{"compound": "CaRh₄Sb₁₂", "space_group": "No. 204", "method": "r²SCAN", "CIELAB lightness": 79, "a*": 1, "b* coordinate in CIELAB colour space": -3, "C* (CIELAB color)": 3}
{"compound": "Pd₅InSi", "space_group": "No. 123", "method": "r²SCAN", "CIELAB lightness": 84, "a*": -1, "b* coordinate in CIELAB colour space": 4, "C* (CIELAB color)": 4}
{"compound": "La₅Pd₆", "space_group": "No. 65", "method": "r²SCAN", "CIELAB lightness": 74, "a*": 1, "b* coordinate in CIELAB colour space": 1, "C* (CIELAB color)": 2}
{"compound": "SrPt₃Ge", "space_group": "No. 107", "method": "r²SCAN", "CIELAB lightness": 80, "a*": -2, "b* coordinate in CIELAB colour space": 6, "C* (CIELAB color)": 6}
{"compound": "Fe₃Co", "space_group": "No. 129", "method": "r²SCAN", "CIELAB lightness": 77, "a*": 2, "b* coordinate in CIELAB colour space": 1, "C* (CIELAB color)": 2}
{"compound": "PtAuSe₄", "space_group": "No. 12", "method": "r²SCAN+rVV10", "CIELAB lightness": 85, "a*": -1, "b* coordinate in CIELAB colour space": 4, "C* (CIELAB color)": 4}
{"compound": "MoCrSi4", "space_group": "P4/mmm", "method": "r²SCAN", "CIELAB lightness": 74, "a*": -1, "b* coordinate in CIELAB colour space": -3, "C* (CIELAB color)": 3}
{"compound": "MgTaPd4", "space_group": "C2/m", "method": "r²SCAN", "CIELAB lightness": 78, "a*": 0.00, "b* coordinate in CIELAB colour space": 1, "C* (CIELAB color)": 1}
{"compound": "Ca₄Zn₃Sn", "space_group": "No. 166", "method": "r²SCAN", "CIELAB lightness": 80, "a*": 0.00, "b* coordinate in CIELAB colour space": 3, "C* (CIELAB color)": 3}
{"compound": "YZrPd₆", "space_group": "No. 123", "method": "r²SCAN", "CIELAB lightness": 82, "a*": -2, "b* coordinate in CIELAB colour space": -1, "C* (CIELAB color)": 3}
{"compound": "Ba6Ag16N", "space_group": "Im-3m", "method": "r²SCAN", "CIELAB lightness": 79, "a*": 1, "b* coordinate in CIELAB colour space": 4, "C* (CIELAB color)": 4}
{"compound": "BaMgAl", "space_group": "No. 139", "method": "r²SCAN", "CIELAB lightness": 80, "a*": -1, "b* coordinate in CIELAB colour space": 1, "C* (CIELAB color)": 1}
{"compound": "Hf2IrZn", "space_group": "P21/m", "method": "r²SCAN", "CIELAB lightness": 77, "a*": -2, "b* coordinate in CIELAB colour space": 8, "C* (CIELAB color)": 9}
{"compound": "La₂AuGa", "space_group": "No. 11", "method": "r²SCAN", "CIELAB lightness": 80, "a*": -4, "b* coordinate in CIELAB colour space": 7, "C* (CIELAB color)": 8}
{"compound": "Mg₄In₂Ga₅", "space_group": "No. 10", "method": "r²SCAN", "CIELAB lightness": 95, "a*": -1, "b* coordinate in CIELAB colour space": 4, "C* (CIELAB color)": 4}
{"compound": "CaNi₃Sn₂", "space_group": "No. 194", "method": "r²SCAN", "CIELAB lightness": 74, "a*": 2, "b* coordinate in CIELAB colour space": 8, "C* (CIELAB color)": 8}
{"compound": "ScHf₂Rh₅", "space_group": "No. 55", "method": "r²SCAN", "CIELAB lightness": 77, "a*": 1, "b* coordinate in CIELAB colour space": 5, "C* (CIELAB color)": 5}
{"compound": "ScMgCu₂", "space_group": "No. 123", "method": "r²SCAN", "CIELAB lightness": 81, "a*": -5, "b* coordinate in CIELAB colour space": 15, "C* (CIELAB color)": 15}
{"compound": "Zr₅Te", "space_group": "No. 12", "method": "r²SCAN", "CIELAB lightness": 80, "a*": 1, "b* coordinate in CIELAB colour space": 4, "C* (CIELAB color)": 5}
{"compound": "Nb₃MoIr₄", "space_group": "No. 47", "method": "r²SCAN", "CIELAB lightness": 80, "a*": -1, "b* coordinate in CIELAB colour space": -3, "C* (CIELAB color)": 3}
{"compound": "Ba₃AuIn", "space_group": "No. 69", "method": "r²SCAN", "CIELAB lightness": 77, "a*": -3, "b* coordinate in CIELAB colour space": 8, "C* (CIELAB color)": 9}
{"compound": "Sc₃PdPt₂In₃", "space_group": "No. 189", "method": "r²SCAN", "CIELAB lightness": 80, "a*": 0.00, "b* coordinate in CIELAB colour space": 9, "C* (CIELAB color)": 9}
{"compound": "FeIr₄CuGa₂", "space_group": "No. 123", "method": "r²SCAN", "CIELAB lightness": 77, "a*": -1, "b* coordinate in CIELAB colour space": 0.00, "C* (CIELAB color)": 1}
{"compound": "BaNiCuSb₂", "space_group": "No. 119", "method": "r²SCAN", "CIELAB lightness": 70, "a*": 4, "b* coordinate in CIELAB colour space": 5, "C* (CIELAB color)": 6}